Simulation summary

Within r2SCAN+rVV10, the reaction O-H* + GaCl3 → O-GaCl2* + HCl at a full inhibitor layer of aniline (bound by aniline + OH* → C6H6N* + H2O; 4.2 per nm²), less one molecule per cell, on amorphous HfO$_{2}$ film surface with an areal OH density of 6.7/nm² (1.19 nm² supercell) (remark: one patch of a glass that a learned potential made) is found to have a Bader charge of the reacting H atom at the transition state of 0.45 e, a Bader charge of the reacting Ga atom at the transition state of 1.78 e and a Bader charge of the reacting Cl atom at the transition state of -0.51 e.